{"compound": "isolated neutral Sb–Lu atom pair", "system": "lowest electronic state found, relative to the separate atoms", "method": "scalar-relativistic ωB97M-V", "remark": "not checked against measurements", "interaction energy (1.5 Å apart) [eV]": 35.41, "interaction energy (1.6 Å apart) [eV]": 23.43, "interaction energy (1.8 Å apart) [eV]": 9.718, "interaction energy (2 Å apart) [eV]": 3.002, "interaction energy (2.2 Å apart) [eV]": -0.225, "interaction energy (2.4 Å apart) [eV]": -1.530}
{"compound": "gaseous Zr(SiMe3)Cl3", "system": "name: trichloro(trimethylsilyl)zirconium", "method": "binary-encounter-Bethe (BEB) theory on Hartree-Fock orbitals with an ωB97M-V threshold", "remark": "not checked against measurements; Hartree-Fock's electronic state may differ from DFT's", "total electron-impact ionization cross section at 10 eV [Å²]": 0.325, "total electron-impact ionization cross section at 12 eV [Å²]": 0.772, "total electron-impact ionization cross section at 15 eV [Å²]": 2.93, "total electron-impact ionization cross section at 20 eV [Å²]": 9.10, "total electron-impact ionization cross section at 30 eV [Å²]": 17.2, "total electron-impact ionization cross section at 50 eV [Å²]": 23.5}